DFT results

1. chromium at the coincidence-lattice interface between Ru(0001) and the Si-terminated (111) face of cubic 3C-SiC, one solute atom per 0.76 nm², matched at 4:3 surface cells, rotated by 30°, SiC strained by 1.4% and 1.4%: RPBE (remark: the same calculation in r2SCAN missed its lab check; an idealized interface, with no sites tried inside the SiC) change in Griffith work of interfacial separation per solute atom (Rice-Wang, negative if embrittling), solute on the ruthenium fracture surface -0.21 eV
2. ordered ZnSe₀.₂₅S₀.₇₅ (#215), interstitial Li atom (Liᵢ), an ordered alloy, with the pure elements as reservoirs: rev-vdW-DF2 with HSE06 band edges (remark: a lower state may be missing; not checked against measurements) E_form (EF at midgap) -0.79 eV, equilibrium charge state for a mid-gap Fermi level 1 e
3. a 3-atom Zn cluster on a free monolayer of MoS2, with one top S in 16 missing, lowest form found, unreacted with the surface: rev-vdW-DF2 (remark: the same calculation in r2SCAN+rVV10 missed its lab check) formation energy per atom with respect to bulk metal 0.47 eV, average energy per atom needed to remove all atoms of the cluster from the surface to vacuum as free atoms 0.63 eV
4. hafnon (HfSiO₄), substitutional Sc impurity at the Hf site (ScHf), charge 0, spin 1/2, about C1 symmetry, nucleus: Hf with 8 O at 2.07 to 2.30 Å, 2.16 Å from the atom with the most spin: hybrid DFT (HSE06) (remark: a lower, rearranged state exists; the isotropic part lacks core polarization) A_iso(¹⁷⁷Hf) -17.4 MHz, ¹⁷⁷Hf anisotropic hyperfine parameter b (A∥ = a + 2b) -0.65 MHz
5. interstitial C atom close to the interface between SiO₂ and 4H-SiC(112̄0), 0.7 Å into the amorphous SiO2 from interface 2, bonded to 1 C + 1 O at charge +2, bonded to 1 O + 2 Si at charge -2: hybrid DFT (HSE06) (remark: one site in one model) total spin moment in charge state 0 0.00 μB, C–O bond length, the shortest bond of the C atom, in charge state 0 1.209 Å, IAO charge of the C atom, charge state 0 0.11 e
6. Ta2AlC (P63/mmc), interstitial B, most stable site, B takes a site of C and pushes that atom out, B next to 6 Ta, host C displaced off the lattice sites, B taken from α-rhombohedral B: PBEsol on rescaled r²SCAN geometries (remark: not checked against measurements; the lowest interstitial has a host atom off its site, which may take a high barrier to reach; in the undisturbed crystal it would dissolve less, bind to vacancies more strongly and perhaps move faster) solution energy E_sol excluding zero-point energy 1.17 eV
7. C (Fd-3m), Mg on C's site next to interstitial H, charge +1, spin 1, about C3v symmetry: r²SCAN on HSE06 geometries (remark: such values missed their lab check; not corrected for spin contamination) ZFS parameter D (spin-spin only) 1905 MHz, spin-spin ZFS parameter abs(ESS) 0.00 MHz
8. HfO₂ (polar orthorhombic Pca2₁) doped with Er on 6.25% of the cation sublattice and charge-balanced by vacancies on 1.56% of O sites, (111) film at 0% biaxial strain, one quasi-random Hf30Er2O63 cell, uniform polarization reversal with oxygen crossing the cation planes, through Pbcm: DFT (PBEsol) (remark: the same calculation in r2SCAN+rVV10 missed its lab check; real films switch at far lower fields) intrinsic coercive field from the maximum slope of the switching path, forward 19.5 MV/cm, intrinsic switching field from the maximum slope of the energy path, backward 18.6 MV/cm
9. SiCl₄* → SiCl₃* + Cl* elementary reaction on Si-terminated PtSi ((011) facet, axes b < a < c) with an F precoverage of 5.1 per nm², 1.58 nm² cell: RPBE//rev-vdW-DF2 (remark: the surface itself rearranges; the layer rearranges into a higher form than its reference, and a lower one may exist) TS energy vs. gas-phase reactant 2.77 eV, difference in gas-referenced transition-state energy between the covered and clean surfaces (covered − clean) 1.74 eV
10. TaSi₂ (#180), interstitial N atom (Nᵢ), under 1 bar of N2, if no compound forms: PBEsol on rescaled r²SCAN geometries (remark: not checked against measurements) log10 of the nitrogen solubility (atoms per host atom) at 100 °C -27.1, log10 of the nitrogen solubility (atoms per host atom) at 400 °C -17.2, log10 of the nitrogen solubility (atoms per host atom) at 800 °C -12.5
11. single K atom on freestanding 1H-WS₂ monolayer with an S divacancy formed by removing the top and bottom S atoms of one column, where it lands: r²SCAN+rVV10 shortest K-S distance 3.49 Å
12. HfZrO4 (Pc), La on Hf's site next to Ti on Hf's site, polar orthorhombic phase, Hf and Zr in alternate (001) planes, charge 0, spin 1/2, about C1 symmetry, nucleus: Zr with 7 O at 2.03 to 2.29 Å, 2.26 Å from the atom with the most spin: PBEsol on HSE06 geometries (remark: hardly checked against measurements for such a metal; a lower, rearranged state exists; the isotropic part is numerically unsure by about 3 MHz; the isotropic part lacks core polarization) isotropic hyperfine parameter a for zirconium-91 5.46 MHz
13. gas-phase formation of Sn(C₂H₅)(CH₃)₃ and Zn(C₂H₅)(CH₃) from Sn(CH₃)₄ and Zn(C₂H₅)₂ via ligand exchange: ωB97X-D3(BJ) Sn–C interatomic distance for the bond that reacts in the first reactant 2.14 Å, Sn-C Mayer BO (reacting bond, reactant 1) 1.02, Hirshfeld charge of Sn in the first reactant 0.52 e, r(Zn-C) for the reacting bond of reactant 2 1.96 Å, Mayer bond order of the reacting Zn-C bond in the second reactant 0.97, q_Hirshfeld(Zn) in reactant 2 0.48 e
14. single Mn adatom at a triangular-microfacet step edge (B step) on the (111) face of Pd: transition-state theory on PBEsol (remark: the same calculation in r2SCAN+rVV10 missed its lab check on barriers) hop-over (roll-over) step-descent rate per path at 25 °C 3.1 s⁻¹, hop-over (roll-over) step-descent rate per path at 100 °C 770 s⁻¹, hop-over (roll-over) step-descent rate per path at 250 °C 410000 s⁻¹, hop-over (roll-over) step-descent rate per path at 400 °C 1.3e+07 s⁻¹
15. reaction Ru(Cp)* → Ru* + (Cp)* on Al-terminated RuAl(100) precovered with 7.4 Al per nm², 1.07 nm² cell: r²SCAN+rVV10//rev-vdW-DF2 (remark: this method puts whole depositions too far uphill) surface reaction energy ΔE, each adsorbate in its own cell 1.99 eV
16. wurtzite AlN (#186), substitutional Sr impurity at the Al site (SrAl), net spin 1 μB at charge 0 and 0 μB at charge -1: DFT (r2SCAN) (remark: such barriers missed their lab check, and real ones can be far lower) non-radiative hole-capture barrier by Marcus theory, starting from charge state -1 0.03 eV
17. Co(CO)₄ adsorbed on Si-terminated CoSi₂(111) precovered with 5.4 Co per nm², 1.12 nm² cell: RPBE//rev-vdW-DF2 (remark: the same calculation in rev-vdW-DF2 missed its lab check on clean surfaces; an adsorbed state may be short-lived; it may split as it lands) E_ads (negative if bound) -1.76 eV, E_ads − E_ads(clean surface), positive if weaker -1.18 eV
18. Au (#225), vacancy-mediated migration of Cu, on Au's site, paired with a vacancy of Au: DFT (r2SCAN) (remark: this method missed its lab check on differences between solutes) Ea for diffusion, equilibrium cv 0.93 eV, extrinsic diffusion activation energy (fixed vacancy concentration) 0.50 eV
19. free-standing (001) slab of tetragonal (P42/nmc) HfO₂ with 6 cation layers, indexed on a 3.6 × 3.6 × 5.2 Å cell, with 1 HCl taken up on each face per 25 Å² cell: LDA on r²SCAN+rVV10 geometries (remark: not checked against measurements; the film left that phase as it relaxed, and what it became depends on the search) surface excess energy per unit area relative to the parent crystal and gaseous HCl at 0 K, averaged over both sides 0.199 J/m2
20. gas-phase dissociative ionization e⁻ + NbCl4(OiPr) → NbCl3(OiPr) + Cl⁺ + 2 e⁻: r²SCAN-D4//ωB97X-D3(BJ) (remark: not checked against measurements) thermochemical threshold Eth(0 K) 16.49 eV
21. attack of aqueous F⁻, accompanied by NH₄⁺, on SiO₂ (modeled by the Si(OSiH₃)(OH)₂-OH cluster) with rupture of the Si–O bond, 3 further explicit waters, etchant at 1 mol/L, its parts already together, associative path: r²SCAN-D4/SMD//B3LYP-D4 (remark: this method missed its lab check) G_rel of the reactant complex (RC) at 25 °C, with the infinitely separated reactants set to zero 3.0 kJ mol⁻¹, Gibbs energy of activation Δ‡G for TS1 measured from the isolated reactants (formation of the Si-F bond, 25 °C) 39.8 kJ mol⁻¹, G_rel of the 1st intermediate (adduct, T = 25 °C, referenced to separated reactants) 19.5 kJ mol⁻¹, free energy of the second transition state (2 hydrogen transfers) with respect to the isolated reactants at 25 °C 36.4 kJ mol⁻¹, Gibbs energy ΔG of the 2nd intermediate (addition complex) relative to the infinitely separated reactants at 25 °C 42.3 kJ mol⁻¹, TS3 free energy vs. free reactants (H transfer with Si-O bond rupture, 25 °C) 49.6 kJ mol⁻¹
22. gas-phase oxygen transfer Ir(acac)(cod) + N2O → IrO(acac)(cod) + N2, acac: acetylacetonate, cod: 1,5-cyclooctadiene: PBE0-D3(BJ)//ωB97X-D3(BJ) (remark: the same calculation in ωB97M-V missed its lab check on transition metals' reaction enthalpies; strong spin-orbit coupling is left out) H(products) − H(reactants) at 298 K -0.5 kJ mol⁻¹
23. Co(0001) (clean surface), ordered monolayer of the amine C10H6F17N (R-NH2 → RNH2*, R = 1H,1H,2H,2H-perfluorodecyl), 3.81 molecules per nm², 2 per cell: r²SCAN+rVV10 on rev-vdW-DF2 geometries (remark: not checked against measurements; uncertain by about 0.2 μB) FM slab spin moment difference, coated minus uncoated -0.1 μB per molecule
24. (Sr, Hf) co-doped layered hexagonal AlN with 12.5% Sr and 12.5% Hf on the cation sites, layers held flat, stress-free, one quasi-random Al36Sr6Hf6N48 cell: DFT (r2SCAN) (remark: not checked against measurements) energy relative to the wurtzite-type (B4) structure 214.4 meV per formula unit
25. MgF₂(110), ligand transfer F* + AlCl3 → Cl* + AlFCl2, which hands Cl to a top Mg atom (originally bonded to 5 F), 1.58 nm² cell: r²SCAN+rVV10 (remark: not checked against measurements; the ligand ends on another atom) energy of the separated products relative to the most strongly bound state found 2.86 eV
26. amorphous Ga-Zn oxide (Ga:Zn = 2:1), Ga atom (bonded to 4 O at 1.82 to 1.91 Å), defect-free, quenched sample 5: HSE06 on r²SCAN geometries (remark: such values missed their lab check; a learned potential made the glass) gallium-71 quadrupolar coupling C_Q 22.4 MHz
27. complex of In(CH₃)F₂ with Ga(CH₃)₂F formed when InF₃ and Ga(CH₃)₃ exchange ligands in the gas phase, singlet: ωB97X-D3(BJ) indium–fluorine distance for the bond that the reaction cleaves 2.11 Å, Mayer bond order of the reaction's scissile In–F bond 0.39, gallium–carbon distance for the bond that the reaction cleaves 4.76 Å, Mayer bond order of the reaction's scissile Ga–C bond 0.00, In–C distance (bond formed in the reaction) 2.11 Å, Mayer bond order of the In–C bond formed in the reaction 1.12
28. water-induced splitting of the Si–N linkage of SiF₃-N(SiH₃)₂ (a molecular model of silicon nitride) in aqueous media, 2 further explicit waters, in pure water, associative path: ωB97M-V/C-PCM//B3LYP-D4 (remark: this method missed its lab check; ωB97M-V's Si-N barriers are far below those from measured etch rates) largest free energy barrier at 25 °C measured from the reactants or any preceding minimum 46.0 kJ mol⁻¹, log10 of the Eyring rate constant per bond (s⁻¹) in pure water at 25 °C 4.7
29. hydroxylated (001) face of anatase-phase TiO₂ bearing 4.7 terminal OH groups per square nanometer, O atom (in CH3O3S; bonded to S; accepting an H bond from O) of reacted MeSO3H (split into CH3O3S (on Ti) and H (on O)), coverage 0.78 per nm²: HSE06 ΔSCF on r²SCAN+rVV10 geometries (remark: its lab check passed, but had no case like this; the real surface's full reconstruction is left out; other products may be lower) O 1s core ionization energy (relative to the vacuum level of the surface with no adsorbate, calibrated using one experimental peak) 537.79 eV, EB(O 1s) − EB(substrate O 1s) 2.03 eV
30. SiO₂(101) surface (α-cristobalite) bearing 4.9 OH/nm² as single silanols, reaction O-H* + Fe(iPr-amd)2 → O-Fe(iPr-amd)* + HiPr-amd (first ligand exchange; iPr-amd = N,N'-diisopropylacetamidinato), 1.63 nm² cell: r²SCAN+rVV10 Fe-O bond length of the newly formed bond in the product 1.84 Å
31. CO adsorbate on the Si-terminated (011) surface of IrSi (axis setting b < a < c) precovered with 15.3 Si atoms per nm², 1.57 nm² cell: rev-vdW-DF2 (remark: the surface itself rearranges; the layer is metastable) q_Bader(ads) -2.66 e, Δφ on adsorption 0.00 eV, upper end of the adsorbate's harmonic vibrational spectrum 938 cm^-1
32. C-type Y₂O₃, substitutional Sb impurity at the Y site (SbY), charge -3, spin 1/2, on the Y site with 6 O at a mean 2.28 Å, about C2 symmetry, nucleus: Sb with 2 O at 2.15 to 2.16 Å, part of the defect and with the most spin: PBEsol on HSE06 geometries (remark: this charge is never the stable one) spin density integrated over the atom's Voronoi cell 0.469 electrons